Calculated properties

crystal & space group & system & theory & result \\
\hline
MnP-type WP & - & - & AM05 & N(E) within ~0.4 eV of E$_{F}$ 0.469 states/eV per atom \\
tetragonal Al$_{5}$Ag & #123 & $\mathrm{V_{Al}}^{0}$ center (site 3 of 3), calculated in a cell of 24 atoms & OFR2 & N(E) within ~0.4 eV of E$_{F}$ 0.392 states/eV per atom \\
hexagonal AuSrAs & #187 & $\mathrm{O_{i}}^{0}$ center, calculated in a cell of 36 atoms & SOGGA & N(E) within ~0.4 eV of E$_{F}$ 0.170 states/eV per atom \\
hexagonal Mo$_{3}$TaSe$_{6}$Te$_{2}$ & #187 & $\mathrm{In_{Mo}}$ center (site 2 of 2), with 16.7% indium & r2SCAN+rVV10 & N(E) within ~0.4 eV of E$_{F}$ 0.336 states/eV per atom \\
hexagonal Nb$_{2}$TaCN$_{2}$ & #187 & - & HSE06 & N(E) within ~0.4 eV of E$_{F}$ 0.266 states/eV per atom \\
tetragonal Al$_{2}$RhRu$_{2}$Nb & #99 & $\mathrm{Ni_{Ru}}$ center (8-fold site), sublattice concentration 1/8 & r2SCAN & N(E) within ~0.4 eV of E$_{F}$ 0.446 states/eV per atom \\
monoclinic WSi$_{7}$C$_{8}$ & #6 & $\mathrm{N_{C}}$ center (site 2 of 8), sublattice concentration 1/16 & HSE06 & N(E) within ~0.4 eV of E$_{F}$ 0.100 states/eV per atom \\
Ta2NbIn2Se6 & C2 & Pb substituting for Ta, 1 in 6 & r2SCAN & N(E) within ~0.4 eV of E$_{F}$ 0.254 states/eV per atom \\
Ti4CrAlC2 & P-6m2 & Mg substituting for Ti (site 1 of 2), 25% Mg & r2SCAN & N(E) within ~0.4 eV of E$_{F}$ 0.527 states/eV per atom; spin polarization around the Fermi energy 1.14 %; net spin magnetisation per cell 2.845 μB; largest on-site spin moment 3.548 μB \\
tetragonal CuMoTi$_{2}$ & #123 & $\mathrm{Mn_{Ti}}$ center, sublattice concentration 1/16 & WC & N(E) within ~0.4 eV of E$_{F}$ 0.983 states/eV per atom; spin polarization around the Fermi energy -0.40 %; net spin magnetisation per cell 2.559 μB; largest on-site spin moment 2.828 μB \\
tetragonal AlCo$_{6}$Ge & #123 & $\mathrm{Al_{Co}}^{0}$ center (site 3 of 3), calculated in a cell of 32 atoms & r2SCAN & N(E) within ~0.4 eV of E$_{F}$ 0.670 states/eV per atom; spin polarization around the Fermi energy -55.93 %; net spin magnetisation per cell 35.9 μB; largest on-site spin moment 1.966 μB \\
cubic MoSc$_{15}$N$_{16}$ & #229 & - & PBEsol & N(E) within ~0.4 eV of E$_{F}$ 0.194 states/eV per atom \\